Relaxed structures from a DFT study of the aqueous cleavage of the Si-O bond of Si(OH)3-OSi(CH3)3 (a cluster model of a silylated oxide or low-k film) by F⁻; 3 further explicit waters

They can include metastable forms and fragments. Learned potentials proposed many of the starting structures.

The reactants' complex (3 C, 1 F, 18 H, 7 O and 2 Si atoms, charge -1, singlet), relaxed in B3LYP-D4 in a continuum of water:
31
pbc="F F F"
C -1.228 2.282 1.831
Si 0.153 1.208 2.479
C -0.24 0.558 4.18
C 1.775 2.128 2.47
O 0.306 -0.121 1.48
Si 0.183 -0.584 -0.067
O 0.742 0.632 -1.013
O 1.096 -1.933 -0.226
O -1.395 -0.892 -0.381
F -0.148 -1.838 -4.155
O -0.002 0.667 -3.589
O 1.832 -2.628 -2.713
O -1.97 -2.488 -2.462
H -1.005 2.645 0.814
H -2.179 1.724 1.795
H -1.374 3.162 2.481
H -1.187 -0.008 4.179
H -0.341 1.389 4.899
H 0.558 -0.11 4.542
H 2.024 2.476 1.454
H 2.596 1.482 2.822
H 1.728 3.01 3.13
H 1.074 -2.357 -3.311
H 1.372 -2.209 -1.142
H -1.623 -1.479 -1.153
H -0.085 -0.298 -3.848
H -0.888 1.04 -3.702
H 0.45 0.663 -1.965
H 1.905 -3.589 -2.812
H -2.833 -2.283 -2.851
H -1.297 -2.25 -3.166

The products' complex (3 C, 1 F, 18 H, 7 O and 2 Si atoms, charge -1, singlet), relaxed in B3LYP-D4 in a continuum of water:
31
pbc="F F F"
C 1.242 -1.987 -0.358
Si 1.069 -0.415 -1.354
C 1.921 0.991 -0.462
C 1.759 -0.622 -3.074
O -0.551 -0.044 -1.553
Si -1.626 1.468 1.514
O -1.273 2.847 0.701
O -0.441 1.283 2.637
O -1.929 0.2 0.617
F -2.958 1.861 2.388
O -0.211 -1.252 3.62
O -1.808 -2.207 1.638
O -1.044 2.588 -2.006
H 0.872 -1.844 0.67
H 2.301 -2.289 -0.296
H 0.677 -2.816 -0.815
H 1.493 1.135 0.543
H 1.816 1.938 -1.017
H 2.998 0.782 -0.344
H 1.261 -1.45 -3.606
H 2.839 -0.844 -3.036
H 1.623 0.297 -3.667
H -1.219 2.795 -0.287
H -0.348 0.384 3.042
H -1.102 0.015 -0.699
H -0.792 -1.71 2.956
H -0.654 -1.375 4.473
H -1.87 -1.293 1.212
H -1.286 -2.739 1.02
H -0.872 1.612 -1.988
H -1.888 2.689 -2.471

An intermediate (3 C, 1 F, 18 H, 7 O and 2 Si atoms, charge -1, singlet), relaxed in B3LYP-D4 in a continuum of water:
31
pbc="F F F"
C -2 0.675 -2.195
Si -1.535 1.126 -0.438
C -2.855 0.497 0.731
C -1.378 2.986 -0.304
O -0.089 0.393 -0.124
Si 0.959 0.071 1.233
O 0.212 1.23 2.193
O 0.439 -1.547 1.317
O 2.331 0.477 0.316
F 2.049 -0.319 2.524
O 0.823 -1.305 -2.193
O 2.263 -3.545 1.083
O 3.342 -1.866 -0.882
H -1.231 1.011 -2.91
H -2.955 1.15 -2.476
H -2.117 -0.415 -2.31
H -2.631 0.767 1.775
H -2.937 -0.601 0.672
H -3.839 0.923 0.472
H -0.585 3.361 -0.972
H -2.323 3.476 -0.594
H -1.133 3.297 0.724
H 0.598 1.285 3.078
H -0.243 -1.735 0.657
H 2.071 0.866 -0.532
H 0.463 -0.696 -1.51
H 1.693 -1.576 -1.834
H 2.802 -3.583 1.888
H 1.59 -2.837 1.256
H 3.147 -1.02 -0.422
H 3.066 -2.545 -0.226
